DFT (r2SCAN) gives Hf on Si's site next to P on Si's site in beta-Si3N4 [P63/m] (charge -1, C1 but nearly Cs symmetry, local vibrational mode: the only one, mostly of atoms other than the defect's P, in a phonon gap) (remark: the structure may be metastable in r2SCAN) a squared amplitude of the normalised mass-weighted eigenvector on one N atom at a distance of 1.70 Å from the defect P of 0.34, a squared amplitude of the normalised mass-weighted eigenvector on one N atom at a distance of 1.71 Å from the defect P of 0.15, a squared amplitude of the normalized mass-weighted eigenvector on a Si atom 2.49 Å from the defect P of 0.07, a squared amplitude of the normalized mass-weighted eigenvector on a Si atom 2.46 Å from the defect P of 0.04 and a fractional contribution of the defect's phosphorus atom to the kinetic energy of the mode of 0.03.
DFT (r2SCAN) gives N on O's site next to interstitial H in InGaZnO4 [P2/m] (Ga and Zn ordered in rows, charge 0, Cs symmetry, local vibrational mode: the 2nd highest of 3, a bend or wag of H across its bond to N) a fractional contribution of the defect's hydrogen atom to the kinetic energy of the mode of 0.92 and a fractional contribution of the defect's nitrogen atom to the kinetic energy of the mode of 0.07.
DFT (r2SCAN) gives a defect pair of B replacing Al and an interstitial H atom in AlN (charge +1, Cs symmetry, local vibrational mode: the highest of 3, mainly a stretch of N-H) a fractional contribution of the defect's hydrogen atom to the kinetic energy of the mode of 0.94, a squared amplitude of the normalised mass-weighted eigenvector on one N atom at a distance of 1.01 Å from the defect H of 0.06 and an inclination to the c axis of the motion of the hydrogen atom in the defect of 74 degrees.
DFT (r2SCAN) predicts that a defect pair of As replacing Si and C replacing O in α-quartz SiO2 [P3221] (charge 0, C1 symmetry, local vibrational mode: the 2nd highest of 2, an asymmetric Si-C-As stretch, in a phonon gap) (remark: may lie within the host's longitudinal optical band) has a fractional contribution of the defect's carbon atom to the kinetic energy of the mode of 0.69, a squared amplitude of the normalized mass-weighted eigenvector on a Si atom 1.85 Å from the defect C of 0.12, a squared amplitude of the normalised mass-weighted eigenvector on one O atom at a distance of 1.36 Å from the defect C of 0.02 and an inclination to the c axis of the motion of the carbon atom in the defect of 68 degrees.
DFT (r2SCAN) predicts that a defect pair of Ta replacing Hf and an interstitial H atom in HfZrO4 [Pc] (polar orthorhombic phase, Hf and Zr in alternate (001) planes, charge 0, C1 symmetry, local vibrational mode: the highest of 3, mainly a stretch of Ta-H) has a fractional contribution of the defect's hydrogen atom to the kinetic energy of the mode of 0.99.
DFT (r2SCAN) gives Y on Al's site next to interstitial H in α-Al2O3 [R-3c] (charge -1, C3 symmetry, local vibrational mode: the 2nd highest of 2, a bend or wag of H across its bonds to Al and Y, 2-fold degenerate) a fractional contribution of the defect's hydrogen atom to the kinetic energy of the mode of 0.90.
DFT (r2SCAN) gives a defect pair of a B substitutional and an interstitial O atom in Si (charge -1, C1 but nearly Cs symmetry, local vibrational mode: the 4th highest of 5) a squared amplitude of the normalized mass-weighted eigenvector on a Si atom 1.61 Å from the defect O of 0.42, a squared amplitude of the normalized mass-weighted eigenvector on a Si atom 1.62 Å from the defect O of 0.41 and a fractional contribution of the defect's boron atom to the kinetic energy of the mode of 0.12.
DFT (r2SCAN) gives a vacancy of N next to interstitial H in wurtzite GaN [P63mc] (charge +2, C3v symmetry, local vibrational mode: the highest of 2, 2-fold degenerate) (remark: the H fills the vacancy; may lie within the host's longitudinal optical band) a fractional contribution of the defect's hydrogen atom to the kinetic energy of the mode of 0.47, a squared amplitude of the normalized mass-weighted eigenvector on a nearby N atom (larger value of 2 such atoms) of 0.04 and a fractional contribution of a nearby nitrogen atom to the kinetic energy of the mode (lesser of 2 such contributions) of 0.04.
DFT (r2SCAN) predicts that Sn on Ga's site next to interstitial H in β-Ga2O3 [C2/m] (charge 0, at a 6-fold site of Ga, Cs symmetry, local vibrational mode: the 2nd highest of 3) has a fractional contribution of the defect's hydrogen atom to the kinetic energy of the mode of 0.97.
DFT (r2SCAN) gives a defect pair of B replacing Si and a C self-interstitial in 4H-SiC (4H polytype, charge 0, Cs symmetry, local vibrational mode: the 3rd highest of 5) a fractional contribution of the defect's carbon atom to the kinetic energy of the mode of 0.53, a mode KE fraction on C at 1.52 Å from the defect C (maximum over 2 such atoms) of 0.23, a fractional contribution to the mode kinetic energy from the lesser contributor of 2 carbon atoms 1.52 Å from the defect's carbon of 0.22 and an inclination to the c axis of the motion of the carbon atom in the defect of 35 degrees.
DFT (r2SCAN) gives Al on In's site next to C on O's site in bixbyite In2O3 [Ia-3] (charge +2, C1 symmetry, local vibrational mode: the highest of 7) (remark: the structure may be metastable in r2SCAN) a fractional contribution of the defect's carbon atom to the kinetic energy of the mode of 0.62, a proportion of the vibrational mode's kinetic energy carried by an O neighbour 1.28 Å away from the C of the defect (greater share of 2 such neighbours) of 0.19, a fraction of the mode's kinetic energy on an O atom 1.28 Å from the defect's C (smaller fraction of 2 such atoms) of 0.18 and a vibration angle of the defect's C atom from a ⟨100⟩ direction of 9 degrees.
DFT (r2SCAN) gives a defect pair of Ge replacing Y and N replacing O in C-type Y2O3 (charge +4, C1 symmetry, local vibrational mode: the 3rd highest of 4 found about its light atoms) a squared amplitude of the normalized mass-weighted eigenvector on a nearby O atom (larger value of 2 such atoms) of 0.36, a fractional contribution of the defect's nitrogen atom to the kinetic energy of the mode of 0.21, a squared amplitude of the normalised mass-weighted eigenvector on one O atom at a distance of 1.45 Å from the defect N of 0.14, a fractional contribution of a nearby oxygen atom to the kinetic energy of the mode (lesser of 2 such contributions) of 0.10, a squared amplitude of the normalized mass-weighted eigenvector on a Ge atom 1.89 Å from the defect N of 0.09 and a squared amplitude of the normalised mass-weighted eigenvector on one O atom at a distance of 1.48 Å from the defect N of 0.04.
DFT (r2SCAN) gives a defect pair of N replacing O and an interstitial H atom in ferroelectric orthorhombic HfO2 (charge -2, at a 4-fold site of O, C1 symmetry, local vibrational mode: the 2nd highest of 3) a fractional contribution of the defect's hydrogen atom to the kinetic energy of the mode of 0.96.
DFT (r2SCAN) gives a defect pair of O replacing As and an interstitial H atom in AlAs (charge 0, Cs symmetry, local vibrational mode: the 9th highest of 10 found about its light atoms, in a phonon gap) (remark: further local modes may be missing) a proportion of the vibrational mode's kinetic energy carried by an Al neighbour 1.88 Å away from the O of the defect (greater share of 2 such neighbours) of 0.19, a fraction of the mode's kinetic energy on an Al atom 1.88 Å from the defect's O (smaller fraction of 2 such atoms) of 0.18, a fractional contribution of the defect's oxygen atom to the kinetic energy of the mode of 0.12, a fraction of the mode's kinetic energy on a nearby As atom (largest contribution among 3 such atoms) of 0.11, a modal KE fraction (nearby As, 2nd highest value of 3) of 0.11 and a squared amplitude of the normalised mass-weighted eigenvector on one Al atom at a distance of 1.86 Å from the defect H of 0.04.
DFT (r2SCAN) predicts that N on O's site next to a vacancy of O in wurtzite ZnO [P63mc] (charge -1, Cs symmetry, local vibrational mode: the highest of 3) has a fractional contribution of the defect's nitrogen atom to the kinetic energy of the mode of 0.83, a greater of the fractional contributions to the mode kinetic energy from the 2 Zn neighbours 1.92 Å away from the N of the defect of 0.04, a mode KE fraction on one Zn at 1.92 Å from defect N (lower of 2 values) of 0.04 and an inclination to the c axis of the motion of the nitrogen atom in the defect of 79 degrees.
DFT (r2SCAN) gives a defect pair of an interstitial O atom and an interstitial O atom in Ge (at the measured lattice, charge 0, Cs symmetry, local vibrational mode: the 3rd highest of 4, shared by the defect's O and O) a fractional contribution of one of the defect's two oxygen atoms to the kinetic energy of the mode of 0.46, a fraction of the mode's kinetic energy on the other of the two defect O atoms of 0.29, a squared amplitude of the normalized mass-weighted eigenvector on a Ge atom 1.77 Å from the defect O of 0.14, a greater of the fractional contributions to the mode kinetic energy from the 2 Ge neighbours 1.80 Å away from the O of the defect of 0.07, a mode KE fraction on one Ge at 1.80 Å from defect O (lower of 2 values) of 0.04 and an angle between ⟨111⟩ and the displacement of one of the two O atoms in the defect of 9 degrees.
DFT (r2SCAN) gives a defect pair of B replacing Si and F replacing O in hafnon (HfSiO4) (charge 0, Cs symmetry, local vibrational mode: the 3rd highest of 3, in a phonon gap) a fractional contribution of the defect's boron atom to the kinetic energy of the mode of 0.44, a squared amplitude of the normalised mass-weighted eigenvector on one O atom at a distance of 1.39 Å from the defect B of 0.20, a proportion of the vibrational mode's kinetic energy carried by an O neighbour 1.40 Å away from the B of the defect (greater share of 2 such neighbours) of 0.09, a fraction of the mode's kinetic energy on an O atom 1.40 Å from the defect's B (smaller fraction of 2 such atoms) of 0.09, a fractional contribution of the defect's fluorine atom to the kinetic energy of the mode of 0.04 and an inclination to the c axis of the motion of the boron atom in the defect of 52 degrees.
DFT (r2SCAN) gives a vacancy of Se next to interstitial H in zinc-blende ZnSe [F-43m] (charge +1, C2v symmetry, local vibrational mode: the highest of 3, an asymmetric Zn-H-Zn stretch) a fractional contribution of the defect's hydrogen atom to the kinetic energy of the mode of 1 and a vibration angle of the defect's H atom from a ⟨110⟩ direction of 0 degrees.
DFT (r2SCAN) predicts that a defect pair of F replacing S and an interstitial H atom in 2H-MoS2 [P63/mmc] (2H polytype, at the measured lattice, charge 0, Cs symmetry, local vibrational mode: the 3rd highest of 3, a bend or wag of H across its bonds to Mo and F) has a fractional contribution of the defect's hydrogen atom to the kinetic energy of the mode of 0.89, a squared amplitude of the normalized mass-weighted eigenvector on a Mo atom 1.64 Å from the defect H of 0.07 and an inclination to the c axis of the motion of the hydrogen atom in the defect of 90 degrees.
DFT (r2SCAN) gives a defect pair of an interstitial F atom and an interstitial H atom in zinc-blende SiGe (an ordered alloy, charge 0, C3v symmetry, local vibrational mode: the 2nd highest of 5, mainly a stretch of Si-F) a fractional contribution of the defect's fluorine atom to the kinetic energy of the mode of 0.60, a squared amplitude of the normalized mass-weighted eigenvector on a Si atom 1.70 Å from the defect F of 0.38 and a vibration angle of the defect's F atom from a ⟨111⟩ direction of 0 degrees.
DFT (r2SCAN) predicts that a defect pair of an O vacancy and an interstitial H atom in Si2N2O [Cmc21] (charge -1, C1 symmetry, local vibrational mode: the 2nd highest of 2, in a phonon gap) has a squared amplitude of the normalized mass-weighted eigenvector on a nearby N atom (larger value of 2 such atoms) of 0.31, a fractional contribution of the defect's hydrogen atom to the kinetic energy of the mode of 0.22, a fractional contribution of a nearby nitrogen atom to the kinetic energy of the mode (lesser of 2 such contributions) of 0.15 and a squared amplitude of the normalized mass-weighted eigenvector on a Si atom 1.55 Å from the defect H of 0.09.
DFT (r2SCAN) gives Si on Zr's site next to Ti on Zr's site in monoclinic ZrO2 [P21/c] (charge 0, C1 symmetry, local vibrational mode: the 3rd highest of 3) (remark: the structure may be metastable in r2SCAN; may lie within the host's longitudinal optical band) a proportion of the vibrational mode's kinetic energy carried by an O neighbour 1.66 Å away from the Si of the defect (greater share of 2 such neighbours) of 0.43, a fractional contribution of the defect's silicon atom to the kinetic energy of the mode of 0.28, a squared amplitude of the normalised mass-weighted eigenvector on one O atom at a distance of 1.64 Å from the defect Si of 0.08, a squared amplitude of the normalised mass-weighted eigenvector on one O atom at a distance of 1.71 Å from the defect Si of 0.07 and a fraction of the mode's kinetic energy on an O atom 1.66 Å from the defect's Si (smaller fraction of 2 such atoms) of 0.07.
DFT (r2SCAN) predicts that a defect pair of B replacing Mg and B replacing Mg in MgO (charge 0, C2 symmetry, local vibrational mode: the 2nd highest of 6, shared by the defect's B and B) (remark: the structure may be metastable in r2SCAN) has a fraction of the mode's kinetic energy on the other of the two defect B atoms of 0.35, a fractional contribution of one of the defect's two boron atoms to the kinetic energy of the mode of 0.34, a proportion of the vibrational mode's kinetic energy carried by an O neighbour 1.49 Å away from the B of the defect (greater share of 2 such neighbours) of 0.10, a fraction of the mode's kinetic energy on an O atom 1.49 Å from the defect's B (smaller fraction of 2 such atoms) of 0.09, a squared amplitude of the normalised mass-weighted eigenvector on one O atom at a distance of 1.60 Å from the defect B of 0.02 and a squared amplitude of the normalised mass-weighted eigenvector on one O atom at a distance of 1.61 Å from the defect B of 0.02.
DFT (r2SCAN) gives interstitial N in BN [F-43m] (charge -1, D2d symmetry, local vibrational mode: the highest of 2, mainly a stretch of N-N) a fractional contribution of the defect's nitrogen atom to the kinetic energy of the mode of 0.48, a normalised kinetic energy distribution (KED) weight in the mode for a neighbouring N atom 1.31 Å away from the defect's N of 0.48 and a vibration angle of the defect's N atom from a ⟨100⟩ direction of 4 degrees.